rev-vdW-DF2 predicts that NH2NH adsorbed on (CH3)3CN-precovered Mo(321) with 3.0 (CH3)3CN per nm² (A = 1.67 nm²) (remark: the layer rearranges into a lower form than its reference; the search may have missed a lower arrangement of the layer) has a shortest bond from adsorbate N to surface Mo of 2.12 Å, a longest N-H bond length within the adsorbate of 1.04 Å and a N-N bond length within the adsorbate of 1.45 Å.

r2SCAN+rVV10 gives N2H4/freestanding 1L-MoS2 with V_S in the top S plane at a concentration of 1 per 16 sites of that plane (coverage 0.72 × 10¹⁴ cm⁻², molecular state) a shortest bond from adsorbate N to surface Mo of 2.55 Å, a shortest hydrogen bond (N-H···S, from the adsorbate's H to the acceptor) of 2.45 Å, a largest change in N-H bond length on adsorption of 0.009 Å and a largest change in N-N bond length on adsorption of 0.008 Å.